NaTlPuBr6 [P-31c]
functional: r²SCAN+rVV10
VB effective density of states at 300 K: 1.3e+19 cm⁻³
splitting between the top valence band and the next same-spin band: 0.21 eV
magnitude of the VBM offset between spin channels: 0.13 eV

RhPt7B3 [Cm]
functional: DFT (r2SCAN)
Bader partial charge averaged over Rh sites: 0.07 e
Bader partial charge averaged over Pt sites: -0.19 e
Bader partial charge averaged over B sites: 0.42 e

C15H13BrO4 [P-1]
functional: r²SCAN+rVV10
Br 4p orbital occupancy per atom: 5.0
mean energy of the filled bromine 4p states measured from the valence band edge: -1.95 eV

Au2 Cr1 Pd5 [I4/mmm]
functional: DFT (r2SCAN)
colour parameter L*: 81
CIELAB red-green coordinate a*: 2
b* (CIELAB color): 5
C* (CIELAB color): 5